Computed values

We ran r2SCAN on Sc3TiRh2 in P4mm and found that its lowest zone-center optical phonon frequency (negative if imaginary) is 73.37 1/cm.